According to r2SCAN+rVV10, BAsO3 (space group P2_1/c) (remark: without LO-TO splitting) has a highest zone-center phonon of 1338 cm-1.